Relaxed structures from a DFT study of an Al vacancy near the interface of pseudomorphic Al0.25Ga0.75N on GaN(0001)

They can include metastable forms and reference structures, such as a clean host or a free molecule. Learned potentials proposed many of the starting structures, and made any amorphous part.

A periodic cell (Al19Ga140N160, net moment 1 μB), relaxed in HSE06:
319
Lattice="12.7344 0 0 0 11.0283 0 0 0 25.7721" pbc="T T T"
N -0.001 1.839 0.712
N 3.183 1.837 0.667
N 6.366 1.839 0.712
N 9.55 1.837 0.669
N 1.589 4.593 0.712
N 4.776 4.593 0.712
N 7.956 4.593 0.714
N 11.143 4.593 0.714
N -0.001 7.351 0.669
N 3.183 7.353 0.713
N 6.366 7.351 0.669
N 9.55 7.354 0.713
N 1.593 10.107 0.712
N 4.773 10.107 0.712
N 7.96 10.107 0.713
N 11.139 10.107 0.713
Ga 1.596 0.921 1.335
Ga 4.769 0.921 1.335
Ga 7.962 0.921 1.336
Ga 11.137 0.921 1.336
Ga -0.001 3.675 1.349
Ga 3.182 3.669 1.335
Ga 6.366 3.675 1.349
Ga 9.55 3.67 1.336
Ga 1.586 6.435 1.336
Ga 4.779 6.435 1.336
Ga 7.953 6.435 1.336
Ga 11.146 6.435 1.336
Ga -0.001 9.184 1.336
Ga 3.182 9.19 1.348
Ga 6.366 9.184 1.336
Ga 9.55 9.189 1.35
N 1.593 0.92 3.292
N 4.772 0.92 3.292
N 7.96 0.92 3.293
N 11.139 0.92 3.293
N 3.182 3.674 3.292
N 6.366 3.676 3.301
N 9.55 3.674 3.292
N 12.733 3.676 3.301
N 1.588 6.434 3.292
N 4.776 6.434 3.292
N 7.956 6.434 3.293
N 11.143 6.434 3.293
N 3.182 9.191 3.3
N 6.366 9.188 3.292
N 9.55 9.19 3.301
N 12.733 9.188 3.292
Ga -0.001 1.837 3.929
Ga 3.183 1.838 3.932
Ga 6.366 1.837 3.929
Ga 9.55 1.838 3.933
Ga 1.592 4.596 3.929
Ga 4.773 4.596 3.929
Ga 7.959 4.596 3.929
Ga 11.14 4.596 3.929
Ga 3.183 7.351 3.927
Ga 6.367 7.352 3.932
Ga 9.55 7.351 3.93
Ga 12.733 7.352 3.932
Ga 1.59 10.11 3.929
Ga 4.775 10.11 3.929
Ga 7.957 10.11 3.93
Ga 11.142 10.11 3.93
N 3.183 1.839 5.887
N 6.367 1.838 5.885
N 9.55 1.839 5.887
N 12.733 1.838 5.885
N 1.591 4.596 5.885
N 4.774 4.596 5.885
N 7.96 4.597 5.884
N 11.14 4.597 5.885
N 3.183 7.353 5.882
N 6.367 7.353 5.886
N 9.55 7.353 5.887
N 12.732 7.353 5.886
N 1.59 10.11 5.885
N 4.775 10.11 5.885
N 7.958 10.11 5.886
N 11.141 10.11 5.886
Ga 1.59 0.919 6.521
Ga 4.775 0.919 6.521
Ga 7.958 0.919 6.522
Ga 11.141 0.919 6.522
Ga 3.182 3.677 6.52
Ga 6.368 3.677 6.518
Ga 9.55 3.677 6.522
Ga 12.731 3.677 6.518
Ga 1.591 6.436 6.519
Ga 4.774 6.436 6.519
Ga 7.959 6.434 6.522
Ga 11.141 6.434 6.522
Ga 3.182 9.19 6.519
Ga 6.367 9.192 6.521
Ga 9.55 9.191 6.524
Ga 12.732 9.192 6.521
N 1.591 0.92 8.477
N 4.774 0.92 8.477
N 7.958 0.92 8.476
N 11.141 0.92 8.476
N 3.183 3.679 8.478
N 6.37 3.677 8.473
N 9.55 3.677 8.478
N 12.73 3.677 8.473
N 1.59 6.438 8.473
N 4.775 6.438 8.473
N 7.959 6.435 8.478
N 11.14 6.434 8.478
N 3.182 9.19 8.475
N 6.368 9.192 8.476
N 9.55 9.192 8.482
N 12.731 9.192 8.476
Ga 3.183 1.838 9.107
Ga 6.368 1.839 9.111
Ga 9.55 1.839 9.114
Ga 12.732 1.839 9.111
Ga 1.585 4.601 9.101
Ga 4.78 4.601 9.101
Ga 7.96 4.597 9.114
Ga 11.139 4.597 9.114
Ga 3.183 7.352 9.113
Ga 6.368 7.355 9.112
Ga 9.55 7.353 9.116
Ga 12.732 7.355 9.112
Ga 1.59 10.108 9.111
Ga 4.775 10.108 9.111
Ga 7.957 10.112 9.117
Ga 11.143 10.112 9.117
N -0.001 1.841 11.064
N 3.183 1.842 11.073
N 6.367 1.841 11.064
N 9.55 1.84 11.067
N 1.583 4.602 11.055
N 4.783 4.603 11.055
N 7.962 4.599 11.072
N 11.138 4.599 11.072
N 3.183 7.346 11.072
N 6.369 7.355 11.065
N 9.55 7.353 11.073
N 12.731 7.355 11.065
N 1.592 10.107 11.063
N 4.773 10.107 11.063
N 7.954 10.114 11.075
N 11.145 10.114 11.074
Ga 3.183 3.679 11.649
Ga 1.598 0.921 11.709
Ga 4.767 0.921 11.708
Ga 7.957 0.924 11.714
Ga 11.143 0.924 11.714
Ga 6.367 3.676 11.694
Ga 9.55 3.674 11.709
Ga 12.732 3.676 11.694
Ga 1.585 6.437 11.706
Ga 4.78 6.437 11.706
Ga 7.957 6.437 11.71
Ga 11.143 6.437 11.71
Ga 0.001 9.192 11.714
Ga 3.182 9.19 11.698
Ga 6.363 9.192 11.713
Ga 9.55 9.195 11.701
N 1.435 0.821 13.616
N 4.93 0.821 13.615
N 6.375 3.678 13.648
N 12.723 3.678 13.648
N 3.182 3.969 13.569
N 3.182 9.177 13.649
N 8.001 0.939 13.674
N 11.098 0.94 13.674
N 9.549 3.64 13.672
N 7.933 6.446 13.673
N 11.165 6.446 13.673
N 1.548 6.468 13.67
N 4.817 6.469 13.67
N 6.379 9.142 13.673
N 12.719 9.14 13.673
N 9.549 9.191 13.65
Al 9.55 1.84 14.279
Ga 6.379 1.851 14.307
Ga 12.72 1.852 14.307
Ga 1.528 4.626 14.313
Ga 4.837 4.627 14.313
Ga 7.967 4.595 14.291
Ga 11.132 4.595 14.291
Ga 3.182 7.348 14.289
Al 6.381 7.355 14.278
Ga 9.55 7.357 14.289
Al 12.718 7.354 14.277
Ga 1.596 10.08 14.302
Ga 4.768 10.08 14.302
Ga 7.958 10.113 14.287
Ga 11.141 10.112 14.287
N 9.55 1.838 16.175
N 7.929 4.574 16.249
N 11.17 4.575 16.249
N 6.371 7.347 16.174
N 12.728 7.346 16.174
N 3.183 7.381 16.248
N 9.55 7.385 16.248
N 7.989 10.091 16.247
N 11.11 10.09 16.247
N 6.376 1.874 16.255
N 12.723 1.874 16.256
N 1.551 4.58 16.253
N 4.814 4.581 16.253
N 1.617 10.073 16.253
N 4.747 10.073 16.253
N 3.182 1.829 16.391
Ga 1.57 0.899 16.843
Ga 4.795 0.899 16.843
Ga 3.182 3.694 16.843
Al 9.549 9.188 16.846
Ga 7.971 0.919 16.855
Ga 11.128 0.919 16.855
Al 6.371 3.672 16.858
Ga 9.549 3.665 16.855
Al 12.728 3.672 16.858
Ga 1.579 6.443 16.857
Ga 4.785 6.443 16.857
Ga 7.954 6.433 16.854
Ga 11.145 6.433 16.854
Al 3.182 9.184 16.854
Ga 6.373 9.175 16.854
Ga 12.726 9.175 16.854
N 6.367 3.674 18.747
N 12.732 3.674 18.747
N 3.182 9.185 18.745
N 9.549 9.187 18.739
N 1.611 0.927 18.814
N 4.753 0.927 18.814
N 7.993 0.934 18.811
N 11.106 0.934 18.811
N 3.182 3.647 18.81
N 9.549 3.636 18.812
N 7.926 6.448 18.811
N 11.172 6.448 18.811
N 1.557 6.451 18.812
N 4.808 6.451 18.812
N 6.369 9.147 18.811
N 12.73 9.147 18.811
Al 3.183 1.832 19.391
Ga 6.369 1.841 19.417
Al 9.55 1.835 19.415
Ga 12.73 1.841 19.417
Ga 1.582 4.59 19.417
Ga 4.783 4.59 19.417
Ga 7.953 4.589 19.417
Ga 11.146 4.589 19.417
Al 6.369 7.349 19.415
Al 12.731 7.349 19.415
Ga 3.182 7.356 19.417
Ga 9.55 7.358 19.414
Ga 1.595 10.098 19.416
Ga 4.77 10.098 19.416
Ga 7.966 10.102 19.415
Ga 11.133 10.102 19.415
N 3.183 1.836 21.29
N 9.55 1.836 21.304
N 6.367 7.349 21.304
N 12.733 7.349 21.304
N 6.367 1.873 21.374
N 12.732 1.873 21.374
N 1.558 4.574 21.373
N 4.807 4.574 21.373
N 7.926 4.574 21.374
N 11.173 4.575 21.374
N 3.183 7.386 21.373
N 9.55 7.388 21.372
N 1.623 10.086 21.373
N 4.742 10.086 21.373
N 7.99 10.088 21.372
N 11.109 10.088 21.372
Ga 1.6 0.922 21.97
Ga 4.765 0.922 21.97
Ga 7.966 0.921 21.976
Ga 11.134 0.92 21.976
Ga 3.182 3.662 21.971
Al 6.367 3.674 21.977
Ga 9.55 3.665 21.977
Al 12.732 3.674 21.977
Ga 1.583 6.435 21.976
Ga 4.782 6.435 21.976
Ga 7.951 6.435 21.976
Ga 11.148 6.436 21.976
Al 3.182 9.187 21.977
Ga 6.367 9.179 21.976
Al 9.55 9.188 21.977
Ga 12.732 9.179 21.976
N 1.626 0.938 23.928
N 4.739 0.937 23.928
N 7.992 0.937 23.932
N 11.107 0.937 23.932
N 3.182 3.634 23.928
N 9.549 3.635 23.932
N 6.366 3.675 23.869
N 12.733 3.675 23.869
N 1.556 6.451 23.932
N 4.809 6.451 23.932
N 7.924 6.451 23.932
N 11.175 6.451 23.932
N 6.366 9.149 23.931
N 12.733 9.149 23.931
N 3.182 9.188 23.869
N 9.549 9.188 23.869
Ga 0 1.841 24.531
Al 3.183 1.836 24.54
Ga 6.365 1.841 24.532
Al 9.55 1.836 24.543
Ga 1.587 4.59 24.532
Ga 4.778 4.59 24.532
Ga 7.953 4.591 24.533
Ga 11.146 4.591 24.533
Al -0.001 7.351 24.543
Ga 3.183 7.356 24.533
Al 6.366 7.351 24.543
Ga 9.55 7.356 24.533
Ga 1.595 10.106 24.531
Ga 4.77 10.106 24.531
Ga 7.962 10.105 24.533
Ga 11.137 10.105 24.533

A periodic cell (Al19Ga140N160, charge -1, net moment 2 μB), relaxed in HSE06:
319
Lattice="12.7344 0 0 0 11.0283 0 0 0 25.7721" pbc="T T T"
N 3.182 1.838 0.664
N 6.365 1.84 0.71
N 9.549 1.838 0.666
N 12.733 1.84 0.708
N 1.588 4.594 0.708
N 4.776 4.594 0.709
N 7.955 4.594 0.711
N 11.143 4.594 0.71
N 3.182 7.354 0.709
N 6.366 7.352 0.666
N 9.549 7.354 0.711
N 12.733 7.352 0.665
N 1.592 10.108 0.708
N 4.772 10.108 0.709
N 7.959 10.108 0.711
N 11.139 10.108 0.71
Ga 1.595 0.922 1.334
Ga 4.769 0.922 1.335
Ga 7.962 0.922 1.336
Ga 11.137 0.922 1.335
Ga 3.182 3.67 1.334
Ga 6.365 3.676 1.348
Ga 9.549 3.671 1.335
Ga 12.733 3.676 1.347
Ga 1.585 6.436 1.334
Ga 4.778 6.436 1.334
Ga 7.953 6.436 1.336
Ga 11.146 6.436 1.335
Ga 3.182 9.19 1.347
Ga 6.365 9.185 1.336
Ga 9.549 9.19 1.349
Ga 12.733 9.185 1.335
N 1.592 0.92 3.288
N 4.772 0.92 3.289
N 7.96 0.92 3.29
N 11.139 0.92 3.289
N 3.182 3.674 3.288
N 6.366 3.676 3.298
N 9.55 3.674 3.29
N 12.733 3.676 3.297
N 1.588 6.434 3.288
N 4.776 6.434 3.289
N 7.956 6.434 3.29
N 11.143 6.434 3.29
N 3.182 9.19 3.297
N 6.366 9.188 3.29
N 9.55 9.19 3.299
N 12.733 9.188 3.289
Ga -0.001 1.837 3.931
Ga 3.182 1.838 3.934
Ga 6.365 1.837 3.932
Ga 9.55 1.838 3.935
Ga 1.591 4.595 3.931
Ga 4.773 4.595 3.931
Ga 7.959 4.596 3.931
Ga 11.141 4.595 3.932
Ga -0.001 7.352 3.935
Ga 3.182 7.35 3.93
Ga 6.366 7.352 3.935
Ga 9.55 7.351 3.933
Ga 1.589 10.11 3.931
Ga 4.775 10.11 3.932
Ga 7.957 10.109 3.932
Ga 11.143 10.11 3.932
N -0.001 1.837 5.881
N 3.183 1.837 5.883
N 6.366 1.837 5.884
N 9.551 1.838 5.885
N 1.591 4.595 5.881
N 4.774 4.595 5.881
N 7.96 4.596 5.883
N 11.141 4.595 5.883
N -0.001 7.352 5.885
N 3.182 7.35 5.881
N 6.367 7.351 5.885
N 9.55 7.352 5.885
N 1.59 10.109 5.882
N 4.775 10.109 5.884
N 7.959 10.109 5.884
N 11.142 10.109 5.883
Ga 1.591 0.918 6.528
Ga 4.772 0.919 6.529
Ga 7.959 0.918 6.526
Ga 11.143 0.918 6.528
Ga 0 3.675 6.527
Ga 3.182 3.675 6.528
Ga 6.366 3.677 6.524
Ga 9.551 3.676 6.527
Ga 1.591 6.431 6.528
Ga 4.773 6.432 6.527
Ga 7.959 6.433 6.528
Ga 11.142 6.432 6.528
Ga -0.001 9.19 6.528
Ga 3.181 9.188 6.525
Ga 6.367 9.19 6.526
Ga 9.551 9.191 6.529
N 1.591 0.918 8.473
N 4.773 0.919 8.478
N 7.96 0.918 8.475
N 11.143 0.918 8.475
N -0.001 3.675 8.474
N 3.183 3.675 8.473
N 6.368 3.678 8.473
N 9.551 3.676 8.477
N 1.591 6.432 8.475
N 4.774 6.433 8.475
N 7.96 6.433 8.478
N 11.142 6.432 8.478
N 3.181 9.185 8.473
N 6.369 9.189 8.475
N 9.551 9.191 8.482
N 12.732 9.189 8.475
Ga 0.003 1.836 9.127
Ga 3.175 1.841 9.131
Ga 6.368 1.84 9.112
Ga 9.554 1.837 9.12
Ga 1.593 4.593 9.128
Ga 4.771 4.594 9.125
Ga 7.96 4.595 9.121
Ga 11.145 4.594 9.123
Ga 3.181 7.347 9.126
Ga 6.364 7.35 9.119
Ga 0.002 7.352 9.123
Ga 9.552 7.351 9.123
Ga 1.59 10.11 9.126
Ga 4.772 10.104 9.113
Ga 7.957 10.11 9.122
Ga 11.147 10.111 9.126
N -0.001 1.838 11.064
N 3.177 1.84 11.073
N 6.372 1.841 11.06
N 9.551 1.839 11.067
N 1.589 4.592 11.064
N 4.78 4.596 11.062
N 7.964 4.598 11.074
N 11.139 4.596 11.074
N 3.183 7.341 11.076
N 12.733 7.35 11.067
N 6.368 7.353 11.067
N 9.551 7.353 11.075
N 1.591 10.102 11.063
N 4.774 10.101 11.06
N 7.955 10.113 11.076
N 11.146 10.113 11.076
Ga 4.756 0.928 11.668
Ga 7.959 0.927 11.713
Ga 11.152 0.926 11.726
Ga 0.007 3.67 11.708
Ga 6.361 3.681 11.701
Ga 9.553 3.674 11.715
Ga 1.587 6.42 11.727
Ga 4.775 6.425 11.725
Ga 7.957 6.437 11.713
Ga 11.147 6.433 11.716
Ga 0.006 9.188 11.726
Ga 3.175 9.185 11.703
Ga 6.362 9.188 11.713
Ga 9.553 9.195 11.706
Ga 1.596 0.918 11.782
Ga 3.184 3.669 11.781
N 1.474 0.829 13.648
N 5.008 0.783 13.581
N 3.201 3.818 13.648
N 7.997 0.945 13.675
N 11.08 0.942 13.678
N 9.547 3.646 13.677
N 6.377 3.695 13.652
N 12.728 3.675 13.654
N 11.159 6.439 13.677
N 1.536 6.467 13.68
N 4.829 6.489 13.678
N 7.935 6.455 13.675
N 12.7 9.12 13.678
N 3.171 9.174 13.652
N 6.381 9.152 13.675
N 9.544 9.193 13.654
Ga 0.031 1.823 14.274
Al 9.553 1.845 14.276
Ga 6.404 1.886 14.306
Ga 1.616 4.571 14.274
Ga 4.757 4.604 14.279
Ga 7.962 4.605 14.288
Ga 11.151 4.585 14.287
Ga 3.172 7.334 14.278
Al 12.719 7.343 14.277
Al 6.378 7.356 14.276
Ga 9.554 7.358 14.288
Ga 4.754 10.046 14.303
Ga 1.572 10.114 14.277
Ga 7.961 10.118 14.286
Ga 11.145 10.118 14.279
N 9.544 1.844 16.177
N 12.722 7.347 16.18
N 3.181 7.385 16.25
N 6.374 7.357 16.178
N 11.106 10.094 16.249
N 6.374 1.881 16.256
N 12.718 1.876 16.253
N 1.549 4.586 16.254
N 4.817 4.594 16.256
N 7.929 4.581 16.253
N 11.168 4.577 16.253
N 9.548 7.389 16.251
N 1.611 10.071 16.255
N 4.743 10.079 16.255
N 7.987 10.098 16.251
N 3.184 1.836 16.467
Ga 1.547 0.892 16.827
Ga 11.129 0.926 16.842
Al -0.001 3.674 16.841
Ga 3.182 3.725 16.828
Ga 9.55 3.671 16.849
Ga 1.576 6.439 16.841
Ga 4.784 6.446 16.844
Ga 7.953 6.439 16.85
Ga 11.144 6.433 16.849
Al 3.171 9.184 16.846
Al 9.55 9.193 16.842
Ga 12.723 9.175 16.844
Ga 4.813 0.895 16.853
Ga 7.973 0.926 16.852
Al 6.364 3.688 16.851
Ga 6.373 9.178 16.851
N 6.367 3.678 18.747
N 12.73 3.677 18.743
N 3.181 9.19 18.744
N 9.546 9.191 18.74
N 1.611 0.931 18.812
N 4.753 0.931 18.819
N 7.99 0.939 18.813
N 11.103 0.938 18.81
N 9.547 3.639 18.813
N 3.183 3.652 18.813
N 1.555 6.455 18.81
N 4.808 6.457 18.811
N 7.925 6.452 18.813
N 11.17 6.451 18.813
N 6.367 9.153 18.812
N 12.726 9.151 18.811
Al 3.178 1.84 19.387
Ga 6.37 1.849 19.415
Al 9.55 1.839 19.41
Ga 12.728 1.846 19.405
Ga 1.58 4.595 19.405
Ga 4.781 4.596 19.408
Ga 7.952 4.593 19.411
Ga 11.147 4.591 19.409
Ga 3.18 7.359 19.407
Al 6.366 7.353 19.41
Ga 9.549 7.361 19.409
Al 12.73 7.352 19.407
Ga 1.592 10.102 19.407
Ga 4.766 10.099 19.413
Ga 7.964 10.107 19.41
Ga 11.133 10.107 19.407
N 3.182 1.838 21.289
N 9.548 1.839 21.302
N 6.366 7.353 21.303
N 12.731 7.352 21.301
N 6.366 1.877 21.374
N 12.731 1.876 21.37
N 1.556 4.577 21.37
N 4.807 4.578 21.371
N 7.925 4.578 21.373
N 11.172 4.577 21.372
N 3.181 7.389 21.371
N 9.548 7.391 21.372
N 1.621 10.089 21.37
N 4.741 10.089 21.373
N 7.989 10.092 21.372
N 11.107 10.091 21.37
Ga 1.598 0.924 21.963
Ga 4.763 0.925 21.966
Ga 7.965 0.924 21.972
Ga 11.133 0.923 21.969
Ga 3.181 3.667 21.963
Al 6.365 3.678 21.973
Ga 9.549 3.668 21.971
Al 12.732 3.676 21.97
Ga 1.582 6.437 21.969
Ga 4.78 6.438 21.97
Ga 7.95 6.438 21.971
Ga 11.148 6.438 21.97
Al 3.18 9.189 21.971
Ga 6.365 9.182 21.972
Al 9.549 9.191 21.972
Ga 12.731 9.182 21.969
N 1.625 0.939 23.924
N 4.739 0.939 23.926
N 7.991 0.939 23.93
N 11.106 0.939 23.928
N 3.182 3.636 23.924
N 9.549 3.637 23.93
N 6.365 3.677 23.867
N 12.732 3.676 23.865
N 1.555 6.453 23.928
N 4.808 6.454 23.929
N 7.923 6.453 23.93
N 11.175 6.453 23.929
N 3.181 9.19 23.866
N 6.365 9.151 23.93
N 9.548 9.191 23.867
N 12.732 9.151 23.928
Ga -0.001 1.843 24.527
Al 3.181 1.838 24.536
Ga 6.364 1.843 24.529
Al 9.549 1.838 24.539
Ga 1.586 4.592 24.527
Ga 4.777 4.593 24.528
Ga 7.953 4.593 24.53
Ga 11.145 4.593 24.529
Ga 3.181 7.357 24.529
Al 6.365 7.352 24.539
Ga 9.549 7.357 24.53
Al 12.732 7.352 24.538
Ga 1.594 10.108 24.527
Ga 4.769 10.107 24.528
Ga 7.962 10.107 24.531
Ga 11.136 10.107 24.529

A periodic cell (Al19Ga140N160, charge -2, net moment 1 μB), relaxed in HSE06:
319
Lattice="12.7344 0 0 0 11.0283 0 0 0 25.7721" pbc="T T T"
N -0.001 1.84 0.706
N 3.183 1.838 0.659
N 6.366 1.84 0.707
N 9.55 1.838 0.667
N 1.589 4.593 0.705
N 4.776 4.593 0.706
N 7.956 4.594 0.711
N 11.143 4.594 0.71
N 3.183 7.354 0.71
N 6.367 7.352 0.667
N 9.55 7.354 0.711
N 12.733 7.352 0.665
N 1.592 10.108 0.706
N 4.773 10.108 0.707
N 7.96 10.108 0.712
N 11.139 10.107 0.71
Ga 1.596 0.922 1.327
Ga 4.769 0.922 1.328
Ga 7.962 0.922 1.332
Ga 11.138 0.922 1.331
Ga 0 3.675 1.341
Ga 3.182 3.67 1.327
Ga 6.365 3.675 1.343
Ga 9.55 3.671 1.333
Ga 1.586 6.435 1.329
Ga 4.779 6.435 1.33
Ga 7.953 6.436 1.333
Ga 11.146 6.436 1.333
Ga 0 9.185 1.33
Ga 3.182 9.191 1.341
Ga 6.365 9.185 1.331
Ga 9.55 9.19 1.347
N 1.592 0.92 3.284
N 4.772 0.92 3.285
N 7.959 0.92 3.288
N 11.139 0.92 3.287
N 3.182 3.674 3.284
N 6.366 3.676 3.295
N 9.549 3.674 3.288
N 12.732 3.676 3.293
N 1.588 6.434 3.285
N 4.776 6.434 3.286
N 7.956 6.435 3.289
N 11.142 6.435 3.288
N 3.182 9.191 3.293
N 6.366 9.188 3.288
N 9.549 9.19 3.297
N 12.732 9.188 3.286
Ga 3.182 1.838 3.929
Ga 6.365 1.837 3.928
Ga 9.549 1.838 3.932
Ga 12.733 1.837 3.927
Ga 1.591 4.595 3.926
Ga 4.772 4.595 3.927
Ga 7.959 4.596 3.929
Ga 11.14 4.596 3.928
Ga 3.182 7.351 3.925
Ga 6.365 7.352 3.933
Ga 9.55 7.351 3.932
Ga 12.733 7.352 3.932
Ga 1.589 10.11 3.927
Ga 4.774 10.11 3.928
Ga 7.957 10.11 3.93
Ga 11.142 10.11 3.929
N 3.182 1.838 5.877
N 6.365 1.837 5.879
N 9.549 1.839 5.882
N 12.732 1.837 5.876
N 1.59 4.596 5.875
N 4.773 4.596 5.877
N 7.959 4.597 5.88
N 11.139 4.597 5.879
N 3.182 7.351 5.875
N 6.366 7.352 5.882
N 9.549 7.353 5.884
N 12.732 7.352 5.88
N 1.589 10.109 5.877
N 4.774 10.11 5.879
N 7.958 10.109 5.881
N 11.14 10.109 5.879
Ga 1.589 0.919 6.525
Ga 4.771 0.92 6.527
Ga 7.957 0.919 6.526
Ga 11.141 0.919 6.526
Ga 3.181 3.676 6.525
Ga 6.365 3.677 6.522
Ga 9.549 3.677 6.528
Ga 12.732 3.676 6.522
Ga 1.59 6.433 6.525
Ga 4.772 6.434 6.525
Ga 7.957 6.434 6.529
Ga 11.141 6.433 6.529
Ga 3.181 9.188 6.523
Ga 6.365 9.191 6.527
Ga 9.55 9.191 6.53
Ga 12.732 9.19 6.526
N 1.588 0.918 8.466
N 4.771 0.92 8.473
N 7.958 0.919 8.473
N 11.138 0.918 8.47
N 3.18 3.678 8.466
N 6.368 3.678 8.467
N 9.548 3.677 8.475
N 12.729 3.678 8.464
N 1.589 6.436 8.468
N 4.773 6.436 8.469
N 7.957 6.434 8.477
N 11.139 6.434 8.476
N 3.181 9.185 8.467
N 6.367 9.19 8.473
N 9.548 9.192 8.481
N 12.729 9.19 8.47
Ga 3.173 1.843 9.129
Ga 6.366 1.841 9.115
Ga 9.551 1.838 9.124
Ga 12.732 1.839 9.122
Ga 1.588 4.596 9.122
Ga 4.771 4.596 9.122
Ga 7.957 4.596 9.126
Ga 11.142 4.595 9.127
Ga 3.18 7.348 9.129
Ga 0 7.353 9.126
Ga 6.362 7.352 9.124
Ga 9.55 7.352 9.127
Ga 1.589 10.109 9.123
Ga 4.77 10.106 9.116
Ga 7.955 10.112 9.127
Ga 11.145 10.113 9.13
N 12.723 1.844 11.05
N 1.579 4.597 11.05
N 4.784 4.6 11.05
N 3.172 1.842 11.064
N 6.367 1.842 11.058
N 9.546 1.84 11.068
N 7.961 4.599 11.074
N 11.134 4.599 11.073
N 3.181 7.341 11.074
N 6.365 7.355 11.068
N 9.549 7.354 11.076
N 12.73 7.352 11.066
N 1.59 10.096 11.05
N 4.772 10.103 11.058
N 7.952 10.115 11.077
N 11.144 10.115 11.076
Ga 4.747 0.932 11.673
Ga 7.954 0.929 11.723
Ga 11.151 0.929 11.735
Ga 0.005 3.671 11.711
Ga 6.356 3.681 11.707
Ga 9.55 3.675 11.722
Ga 1.586 6.42 11.735
Ga 4.772 6.423 11.735
Ga 7.953 6.438 11.72
Ga 11.146 6.435 11.723
Ga 0.007 9.191 11.735
Ga 3.172 9.187 11.709
Ga 6.358 9.191 11.723
Ga 9.552 9.198 11.713
Ga 1.584 0.915 11.768
Ga 3.179 3.681 11.768
N 1.434 0.81 13.609
N 5.013 0.779 13.577
N 3.197 3.861 13.61
N 7.992 0.947 13.68
N 11.071 0.944 13.681
N 9.543 3.646 13.68
N 6.373 3.693 13.653
N 12.727 3.676 13.651
N 11.156 6.438 13.68
N 1.531 6.473 13.682
N 4.831 6.493 13.681
N 7.934 6.456 13.678
N 12.696 9.117 13.681
N 3.172 9.177 13.652
N 6.38 9.154 13.68
N 9.543 9.194 13.657
Ga 0.037 1.822 14.284
Al 9.549 1.844 14.285
Ga 6.393 1.886 14.326
Ga 1.621 4.567 14.284
Ga 4.747 4.599 14.29
Ga 7.956 4.603 14.296
Ga 11.153 4.582 14.294
Ga 3.171 7.336 14.284
Al 12.719 7.344 14.286
Al 6.375 7.359 14.286
Ga 9.553 7.359 14.294
Ga 1.574 10.125 14.287
Ga 4.75 10.053 14.323
Ga 7.958 10.121 14.296
Ga 11.147 10.122 14.285
N 9.547 1.841 16.184
N 12.724 7.347 16.187
N 6.375 7.356 16.185
N 6.378 1.879 16.267
N 12.726 1.873 16.256
N 1.556 4.581 16.257
N 4.818 4.591 16.259
N 7.93 4.58 16.259
N 11.17 4.575 16.258
N 3.182 7.385 16.254
N 9.55 7.388 16.257
N 1.614 10.073 16.258
N 4.748 10.077 16.265
N 7.99 10.096 16.257
N 11.108 10.093 16.253
N 3.199 1.828 16.434
Ga 1.625 0.931 16.815
Ga 11.145 0.928 16.844
Ga 3.187 3.639 16.817
Al 0.011 3.668 16.841
Ga 1.583 6.426 16.843
Ga 4.78 6.435 16.846
Ga 0.001 9.182 16.846
Al 3.173 9.19 16.849
Al 9.553 9.194 16.845
Ga 4.752 0.93 16.854
Ga 7.967 0.927 16.858
Al 6.357 3.682 16.854
Ga 9.552 3.668 16.852
Ga 7.952 6.438 16.853
Ga 11.149 6.432 16.852
Ga 6.367 9.183 16.857
N 12.732 3.676 18.748
N 9.549 9.188 18.746
N 1.593 0.917 18.836
N 7.998 0.937 18.821
N 11.103 0.937 18.815
N 9.55 3.638 18.818
N 3.185 3.675 18.837
N 6.37 3.676 18.754
N 7.929 6.45 18.818
N 11.171 6.449 18.818
N 1.555 6.458 18.815
N 4.812 6.46 18.817
N 6.375 9.147 18.821
N 12.726 9.146 18.817
N 3.184 9.188 18.752
N 4.782 0.914 18.851
Al 3.183 1.837 19.323
Ga 0.001 1.839 19.405
Ga 6.371 1.842 19.418
Al 9.553 1.837 19.41
Ga 1.59 4.594 19.404
Ga 4.776 4.596 19.409
Ga 7.952 4.589 19.411
Ga 11.152 4.587 19.407
Ga 3.182 7.359 19.404
Al 6.368 7.351 19.411
Ga 9.551 7.359 19.409
Al 12.733 7.351 19.406
Ga 1.591 10.106 19.406
Ga 4.773 10.101 19.416
Ga 7.966 10.106 19.41
Ga 11.137 10.107 19.404
N 3.184 1.837 21.27
N 9.551 1.838 21.308
N 6.37 7.351 21.308
N 12.732 7.351 21.305
N 6.374 1.878 21.386
N 12.728 1.877 21.379
N 1.553 4.579 21.379
N 4.814 4.58 21.381
N 7.929 4.577 21.378
N 11.172 4.577 21.376
N 3.183 7.386 21.375
N 9.55 7.39 21.376
N 1.623 10.082 21.38
N 4.744 10.081 21.385
N 7.992 10.09 21.377
N 11.108 10.09 21.374
Ga 1.606 0.926 21.944
Ga 4.76 0.926 21.947
Ga 3.183 3.659 21.944
Ga 7.967 0.923 21.971
Ga 11.137 0.923 21.968
Al -0.001 3.675 21.969
Al 6.368 3.677 21.973
Ga 9.551 3.667 21.969
Ga 1.584 6.435 21.966
Ga 4.782 6.436 21.968
Ga 7.952 6.437 21.969
Ga 11.149 6.436 21.967
Ga 0 9.181 21.966
Al 3.182 9.186 21.971
Ga 6.367 9.181 21.971
Al 9.551 9.191 21.971
N 1.627 0.939 23.92
N 4.739 0.939 23.922
N 7.994 0.937 23.934
N 11.107 0.937 23.932
N 3.183 3.635 23.92
N 9.55 3.636 23.932
N 6.368 3.677 23.871
N 12.732 3.676 23.869
N 1.556 6.453 23.931
N 4.809 6.454 23.932
N 7.925 6.453 23.932
N 11.176 6.452 23.931
N 6.368 9.149 23.934
N 12.732 9.149 23.931
N 3.183 9.188 23.87
N 9.55 9.189 23.869
Ga 0.002 1.841 24.519
Al 3.183 1.838 24.526
Ga 6.364 1.841 24.521
Al 9.551 1.837 24.538
Ga 1.589 4.59 24.518
Ga 4.776 4.591 24.52
Ga 7.954 4.592 24.528
Ga 11.146 4.592 24.526
Al -0.001 7.352 24.535
Ga 3.182 7.356 24.526
Al 6.366 7.352 24.537
Ga 9.55 7.356 24.527
Ga 1.595 10.109 24.519
Ga 4.77 10.109 24.52
Ga 7.963 10.106 24.528
Ga 11.138 10.106 24.526
